Simulation summary

At the DFT-r2SCAN level, Ru$_\text{Si}$ in β-yttrium pyrosilicate [C2/m] (10% Ru-doped) shows a calculated gap between the highest occupied and lowest unoccupied levels of 1.594 eV.